Simulation summary

Q: What does SevenNet-l3i5 (machine-learned potential) give for rhombohedral Hf2ZrSnO8 (R3m)?
A: The formation energy per atom is -2.9 eV/atom.

Q: What does PBE+D3(BJ) give for 1T-titanium(IV) selenide (P-3m1) (biaxially strained by -2.4% in the (0001) plane)?
A: The a is 3.398 Å, the lattice parameter c is 5.940 Å, the mass per unit volume is 5.753 g cm⁻³, the average distance from each atom to its closest neighbor is 2.526 Å, the minimum first-shell coordination distance d_min of Ti is 2.526 Å and the longest Ti bond length in the first coordination shell is 2.526 Å.
In the lab, unstrained TiSe2 (CdI2 type, P-3m1) shows a = 3.535 Å. In the lab, unstrained TiSe2 (hexagonal, P-3m1) shows a density of 5.26 g/cm³.